First-principles data

Crystal; Case; Theory; Remark; Hubbard U of the defect level, U_eff, with q = 0 as the middle charge state [eV]
vacant C site near the interface of SiO2 on 4H-SiC(1-100); in 4H-SiC, 1.2 Å from interface 2, site coordinated by 4 Si; HISS; "one site in one model; the same calculation in HSE06 missed its lab check"; 1.66